{"formula": "a-InGaZnO4 (cooling rate 3 K/ps)", "case": "Ga atom (bonded to 4 O; 3.87 Å from the defect) (the higher in coupling of 2 such) at an O vacancy holding one H (charge +1; as H on metal; the missing O was bonded to 2 In and 1 Zn; nearest metals Zn at 1.8 Å, In at 2.1 Å, In at 2.1 Å, Ga at 3.3 Å and Zn at 3.5 Å)", "xc": "HSE06 on r²SCAN geometries", "remark": "such values missed their lab check; a learned potential made the glass", "quadrupole coupling C_Q of ⁷¹Ga [MHz]": -10.2}